Task: estimate the r2SCAN meta-GGA result for Mg4Ni (space group I4/m).
Answer: bulk modulus B_0 51 GPa

Task: estimate the r2SCAN meta-GGA result for Cr₅Rh₆As (space group Immm, No. 71).
Answer: bulk modulus B_0 195 GPa